Computed values

Cl⁺ fragment ion production via e⁻ + Si(CF3)Cl2 → Si(CF3)Cl + Cl⁺ + 2e⁻ in the gas phase / PBE0-D3(BJ)//ωB97X-D3(BJ) (remark: not checked against measurements) / thermodynamic energy threshold E_thr at 0 K 16.38 eV
electron-impact dissociative attachment of Ga(O)H gas forming GaH and O⁻ / r²SCAN-D4//ωB97X-D3(BJ) (remark: not checked against measurements) / thermodynamic energy threshold E_thr at 0 K 3.07 eV
reaction ZrFCl(g) + e⁻ → ZrF⁻(g) + Cl(g) / ωB97M-V//ωB97X-D3(BJ) (remark: not checked against measurements) / thermodynamic energy threshold E_thr at 0 K 4.33 eV
the gas-phase dissociative ionization e⁻ + RuCp(allyl) → RuCp + allyl⁺ + 2 e⁻ / r²SCAN-D4//ωB97X-D3(BJ) (remark: not checked against measurements) / thermodynamic energy threshold E_thr at 0 K 12.17 eV
H⁻/InH3(py) DEA channel (gas phase, InH2(py) as the neutral fragment), py: pyridine / CCSD(T)//ωB97X-D3(BJ) (remark: not checked against measurements) / thermodynamic energy threshold E_thr at 0 K 2.43 eV
gas-phase DEA channel InF2(NH2) + e⁻ → InF2 + NH2⁻ / ωB97M-V//ωB97X-D3(BJ) (remark: not checked against measurements) / thermodynamic energy threshold E_thr at 0 K 2.23 eV
gas-phase DI channel e⁻ + MoCl(CO) → 2e⁻ + Mo(CO)⁺ + Cl / r²SCAN-D4//ωB97X-D3(BJ) (remark: not checked against measurements) / thermodynamic energy threshold E_thr at 0 K 11.44 eV
gas-phase DI channel e⁻ + COS → 2e⁻ + CO⁺ + S / r²SCAN-D4//ωB97X-D3(BJ) (remark: not checked against measurements) / thermodynamic energy threshold E_thr at 0 K 17.48 eV
the gas-phase dissociative ionization e⁻ + RuOF2 → RuF2⁺ + O + 2 e⁻ / B2GP-PLYP-D3(BJ)//ωB97X-D3(BJ) (remark: not checked against measurements) / thermodynamic energy threshold E_thr at 0 K 14.84 eV
gas-phase dissociative electron attachment e⁻ + InMe2(OAc) → InMe(OAc)⁻ + CH3 / r²SCAN-D4//ωB97X-D3(BJ) (remark: not checked against measurements) / thermodynamic energy threshold E_thr at 0 K 0.82 eV
gas-phase dissociative ionization e⁻ + Ta(OMe)2 → Ta(OMe)⁺ + OCH3 + 2 e⁻ / CCSD(T)//ωB97X-D3(BJ) (remark: not checked against measurements; a ground state's spin is unsure) / thermodynamic energy threshold E_thr at 0 K 12.11 eV
gas-phase ion-pair formation e⁻ + Ph → C6H4⁺ (SMILES c1ccccc#1) + H⁻ + e⁻, parent molecule: phenyl radical / CCSD(T)//ωB97X-D3(BJ) (remark: not checked against measurements) / thermodynamic energy threshold E_thr at 0 K 12.27 eV
the gas-phase dissociative ionization e⁻ + MnMe2 → MnMe + CH3⁺ + 2 e⁻ / ωB97M-V//ωB97X-D3(BJ) (remark: not checked against measurements; a ground state's spin is unsure) / thermodynamic energy threshold E_thr at 0 K 12.57 eV
electron-impact dissociative attachment of GaH(OH2) gas forming Ga(OH2) and H⁻ / ωB97M-V//ωB97X-D3(BJ) (remark: not checked against measurements) / thermodynamic energy threshold E_thr at 0 K 2.11 eV
the gas-phase dissociative ionization e⁻ + GaMe2Cl → GaMe2 + Cl⁺ + 2 e⁻ / CCSD(T)//ωB97X-D3(BJ) (remark: not checked against measurements) / thermodynamic energy threshold E_thr at 0 K 17.63 eV
gas-phase dissociative ionization e⁻ + BCl2(OtBu) → BCl2 + OtBu⁺ (rearranged) + 2 e⁻ / PBE0-D3(BJ)//ωB97X-D3(BJ) (remark: not checked against measurements) / thermodynamic energy threshold E_thr at 0 K 11.51 eV
gas-phase ion-pair formation e⁻ + Ru(CO)3(thf) → Ru(CO)3⁻ + THF⁺ + e⁻, thf: tetrahydrofuran / ωB97M-V//ωB97X-D3(BJ) (remark: not checked against measurements) / thermodynamic energy threshold E_thr at 0 K 8.86 eV
the gas-phase dissociative ionization e⁻ + TiCl3(NEtMe) → TiCl3 + NEtMe⁺ (rearranged) + 2 e⁻ / B2GP-PLYP-D3(BJ)//ωB97X-D3(BJ) (remark: not checked against measurements) / thermodynamic energy threshold E_thr at 0 K 8.58 eV
electron-induced cleavage of a free Mo(CO)5(OH2) molecule into neutral Mo(CO)4(OH2), the CO⁺ fragment ion and 2 outgoing electrons / ωB97M-V//ωB97X-D3(BJ) (remark: not checked against measurements) / thermodynamic energy threshold E_thr at 0 K 15.57 eV
gas-phase dissociative attachment (e + GaCl2(NSi2H6) → NSi2H6 + GaCl2⁻) / PBE0-D3(BJ)//ωB97X-D3(BJ) (remark: not checked against measurements) / thermodynamic energy threshold E_thr at 0 K 0.78 eV
I⁺ fragment ion production via e⁻ + InI2 → InI + I⁺ + 2e⁻ in the gas phase / r²SCAN-D4//ωB97X-D3(BJ) (remark: not checked against measurements) / thermodynamic energy threshold E_thr at 0 K 11.57 eV
gas-phase ion-pair formation e⁻ + BCl2(NEt2) → BCl(NEt2)⁺ + Cl⁻ + e⁻ / PBE0-D3(BJ)//ωB97X-D3(BJ) (remark: not checked against measurements) / thermodynamic energy threshold E_thr at 0 K 7.75 eV
electron-impact fragmentation of InFBr2 gas into the cation InBr2⁺ and the atomic anion F⁻ / B2GP-PLYP-D3(BJ)//ωB97X-D3(BJ) (remark: not checked against measurements) / thermodynamic energy threshold E_thr at 0 K 8.83 eV
gas-phase dissociative electron attachment e⁻ + AlMe2(O2CH) → AlMe(O2CH) + CH3⁻ / PBE0-D3(BJ)//ωB97X-D3(BJ) (remark: not checked against measurements) / thermodynamic energy threshold E_thr at 0 K 3.63 eV
Br⁺ fragment ion production via e⁻ + ZnHBr → ZnH + Br⁺ + 2e⁻ in the gas phase / r²SCAN-D4//ωB97X-D3(BJ) (remark: not checked against measurements) / thermodynamic energy threshold E_thr at 0 K 15.88 eV
reaction SnH3Cl(g) + e⁻ → SnH2Cl⁻(g) + H(g) / ωB97M-V//ωB97X-D3(BJ) (remark: not checked against measurements) / thermodynamic energy threshold E_thr at 0 K 0.60 eV
gas-phase dissociative electron attachment e⁻ + Ti(C5Me5)(OMe) → Ti(OMe)⁻ + C5Me5 / ωB97M-V//ωB97X-D3(BJ) (remark: not checked against measurements) / thermodynamic energy threshold E_thr at 0 K 3.55 eV
the gas-phase dissociative ionization e⁻ + GeMe3(CH2tBu) → GeMe2(CH2tBu) + CH3⁺ + 2 e⁻ / B2GP-PLYP-D3(BJ)//ωB97X-D3(BJ) (remark: not checked against measurements) / thermodynamic energy threshold E_thr at 0 K 13.11 eV
electron-impact fragmentation of RuI2 gas into the cation RuI⁺ and the atomic anion I⁻ / B2GP-PLYP-D3(BJ)//ωB97X-D3(BJ) (remark: not checked against measurements) / thermodynamic energy threshold E_thr at 0 K 7.59 eV
gas-phase dissociative electron attachment e⁻ + Ir(Me-amd)(C2H4) → Ir(C2H4)⁻ + Me-amd, Me-amd: N,N'-dimethylacetamidinato / r²SCAN-D4//ωB97X-D3(BJ) (remark: not checked against measurements; a ground state's spin is unsure) / thermodynamic energy threshold E_thr at 0 K 2.81 eV
electron-impact cracking of GeH(SiH3) gas to GeH⁺ + SiH3 + 2e⁻ / ωB97M-V//ωB97X-D3(BJ) (remark: not checked against measurements) / thermodynamic energy threshold E_thr at 0 K 10.11 eV
the gas-phase dissociative ionization e⁻ + C2F2 → C2F⁺ + F + 2 e⁻, parent molecule: difluoroacetylene / r²SCAN-D4//ωB97X-D3(BJ) / thermodynamic energy threshold E_thr at 0 K 16.21 eV